Compound & Symmetry & Case & Method & Remark & Isotropic ²⁵Mg hyperfine coupling a [MHz] & Axial ²⁵Mg hyperfine coupling b (A∥ = a + 2b) [MHz] \\
\hline
MgO (magnesium monoxide) & Fm$\bar{3}$m & $\mathrm{B_{Mg}}$–$\mathrm{V_{Mg}}$ center, charge 0, spin 1/2, about Cs symmetry, nucleus: Mg with 6 O at 2.03 to 2.14 Å, 2.14 Å from the atom with the most spin, mean of 2 alike, the lower in isotropic coupling's size of 2 such & PBEsol on HSE06 geometries & HSE06, which gave the structure, may spread the hole too far; the isotropic part lacks core polarization & 1.61 & -0.12 \\